hcp barium [P63/mmc], (10-10) face, 3.8 Å film by PBEsol => work function φ 2.38 eV; vs observed: Ba (Im-3m): work function 2.48 eV (polycrystal, photoelectric)